Computed values

ZrSnS3 [Pnma, no. 62] by MS2 -> ΔHf -1.2 eV/atom
CaF2-type cobalt disilicide by OFR2 -> compressional wave velocity vp 7.66 km s⁻¹, transverse elastic wave velocity 3.86 km s⁻¹, Debye temperature θD 552 K [expt.: Debye temperature = 520 K (calorimetric, low-temperature specific heat)]
chalcopyrite silver gallium sulfide by revPBE -> electronic part of the relative permittivity (εel) 7.03 [expt.: electronic permittivity = 5.7 (chalcopyrite)]
NaH3Se2O6 (sodium trihydrogen selenite) [P21/c, no. 14], on the r2SCAN structure by PBE0 -> theoretical energy gap 6.6 eV [expt.: optical gap = 4.95 eV (α, single crystal, 293 K, optical absorption edge)]